First-principles data

With Eliashberg theory (on r2SCAN's linear response, with PBEsol's spin-orbit correction), we obtain for Mg6 Sb1 Sn2 (P-3m1) (spin-orbit: if heavy) an isotropic Migdal–Eliashberg critical temperature of 0.1 K, a r2SCAN superconducting critical temperature from the anisotropic Eliashberg equations with any spin–orbit coupling (SOC) correction applied of 0.6 K, an electron-phonon interaction constant λ of 0.42, a r2SCAN logarithmically averaged phonon energy ħω_log, with the spin-orbit coupling correction if any of 7.5 meV, a γ (r2SCAN, with SOC correction if any) of 8.29 mJ/(mol K²) and a clean-limit London penetration depth (r2SCAN, with any spin-orbit correction) of 59 nm.